Computed values

Compound & Functional & Remark & Enthalpy of activation at 298 K (singlet pathway, from separated reactants) [kJ mol⁻¹] \\
\hline
the gas-phase protolysis Rh(CH2CHCH2)(CO)2 + HBr → RhBr(CO)2 + CH3CHCH2 & r2SCAN-D4//ωB97X-D3(BJ) & the same calculation in ωB97M-V missed its lab check on activation energies & 26.2 \\
protolytic elimination of CH$_{4}$ from Si(CH$_{3}$)$_{4}$ + CH$_{3}$CH$_{2}$OH to form Si(CH$_{3}$)$_{3}$(OCH$_{2}$CH$_{3}$) in the gas phase & CCSD(T)//ωB97X-D3(BJ) & the same calculation in ωB97M-V missed its lab check on activation energies & 188.5 \\